crystal; symmetry; method; remark; mean high-frequency relative permittivity; isotropically averaged refractive index n(λ → ∞)
Rb₂ZnCdOSe₂; Cm; r2SCAN+D4; -; 4.448; 2.109
Mg₂CdZnTe₄; Pmm2; r2SCAN+D3(BJ)-ATM; -; 6.172; 2.484
LaY₃O₆; Cm; DFT (PBEsol); -; 4.623; 2.150
Ba₃SrTa₂S₉; P3̄m1; r2SCAN meta-GGA; doubtful; 6.870; 2.621